Calculated properties

According to r2SCAN+rVV10, AgHg6AlTe8 (P-42m) has a D_calc of 7.29 g/cm^3, an energy above the lowest-energy combination of other phases of 5 meV atom⁻¹, a cohesive energy (E_coh) of 2.18 eV atom⁻¹ and a D(E_F) of 0.00 per eV per atom.

According to r2SCAN+rVV10, ScWAs3 (Cm) has a D_calc of 8.25 g/cm^3, an energy above the lowest-energy combination of other phases of 93 meV atom⁻¹, a cohesive energy (E_coh) of 4.97 eV atom⁻¹ and a D(E_F) of 0.34 per eV per atom.